(100) NbVO5 surface (Pmn2_1, orthorhombic), 9.3 Å film / PET-MAD-S 1.6+D3(BJ) (machine-learned potential) / surface energy 0.8 J m-2
(010) Ga2AlSb3 surface (Imm2, orthorhombic), 19.5 Å film / PET-MAD-S 1.6 (machine-learned potential) / surface energy 0.6 J m-2
ReSTe (F-43m), (001) surface, 15.3 Å film / PBE+rVV10L (remark: doubtful: it includes the strain energy of another functional's geometry) / surface energy 0.7 J m-2
Ca2CuO2Cl2 (I4/mmm), (100) surface, 3.8 Å film / PBE (remark: doubtful: it includes the strain energy of another functional's geometry) / surface energy 0.6 J m-2
petříčekite (copper diselenide), (010) face, 15.3 Å film / PBE (remark: doubtful: it includes the strain energy of another functional's geometry) / surface energy 0.1 J m-2
(001) alpha-magnesium dihydride surface (P4_2/mnm, tetragonal), 18.0 Å film / r2SCAN+D4 (remark: doubtful: it includes the strain energy of another functional's geometry) / surface energy 0.9 J m-2
(11-20) In2GaAl2P5 surface (R3m, rhombohedral), 8.0 Å film / SevenNet-0 (machine-learned potential) / surface energy 0.6 J m-2
AuGaAl (F-43m), (110) surface, 4.3 Å film / PET-OMat-S (machine-learned potential) / surface energy 0.8 J m-2
(11-20) Sn3CGe2 surface (P3m1, trigonal), 8.1 Å film / PET-OMat-S (machine-learned potential) / surface energy 0.5 J m-2
(001) RuIn3 surface (P4_2/mnm, tetragonal), 11.1 Å film / PBE / surface energy 1.2 J m-2
(110) TiCo2Al2 surface (I4mm, tetragonal), 4.0 Å film / MACE-MPA-0 (machine-learned potential) / surface energy 1.9 J m-2
(11-20) SrAlSnH surface (P3m1, trigonal), 4.5 Å film / r2SCAN / surface energy 0.8 J m-2